Computed values

| Crystal | Symmetry | Case | Functional | Instantaneous on-site magnetic moment along a single axis from dynamical mean-field theory applied to the frontier bands [μ_B] |
|---|---|---|---|---|
| Rb3Ti4F16 | P-4m2 | bands: r2scan, kelvin: 600 | r2SCAN+DMFT on the frontier bands at 600 K | 0.86 |